First-principles data

r2SCAN+rVV10 gives a Co atom (bonded to N and 3 C) of intact adsorbed Co(CO)3(NO) on uncovered (111) face of iridium (at a coverage of 0.98/nm²) (remark: at best metastable, as a reacted form is lower) a cobalt–nitrogen bond length of 1.62 Å, a length of the shortest cobalt–carbon bond of 2.03 Å, a largest bond length d(Co–C) of 2.05 Å and a z coordinate relative to the highest non-hydrogen atom of the slab without adsorbate of 2.2 Å.